Q: What does PBEsol give for Bi4Sn3 (P-43m) (under 2 GPa)?
A: The density of states within about 0.2 eV of the Fermi level is 0.191 states/eV per atom.

Task: estimate the PET-OMat-S (machine-learned potential) result for TaTi3C2Al2 (Pmm2).
Answer: shear modulus (Hill average) 55.67 GPa, Young's modulus (Hill average) 145.9 GPa, Poisson's ratio (Hill average) 0.310, longitudinal speed of sound in a polycrystal 6.017 km/s, transverse speed of sound in a polycrystal 3.154 km/s and elastic Debye temperature 426.5 K

Task: estimate the r2SCAN result for Pt4Co3Fe8Mn (P4mm).
Answer: net magnetic moment 2.10 μB per atom

Q: What does r2SCAN+D3(BJ) give for AgI4 (C2/m)?
A: The formation energy is -0.32 eV per atom.

Task: estimate the r2SCAN result for H4MnNBr3 (P6_3) (remark: not the ground state; doubtful).
Answer: mean electron effective mass 1.92 electron masses

Q: What does HSE06@PBE give for a sheet of BiOCl?
A: The electron affinity is 4.41 eV.

Q: What does rev-vdW-DF2 give for W3VS8 (P-6m2)?
A: The formation energy is -0.99 eV per atom.

Task: estimate the HSE06+BSE result for Al4PbBaO8 (Pm).
Answer: binding energy of the lowest direct exciton 1.098 eV, energy of the lowest bright exciton 4.771 eV and refractive index at 589 nm with excitons 1.858